First-principles data

crystal  symmetry  theory  calculated E_gap [eV]
hafnium zirconium iron germanide (Hf2ZrFe4Ge4)  Immm, no. 71  r2SCAN  0.00
SnPt2S4Se2  P3m1  r2SCANh  1.36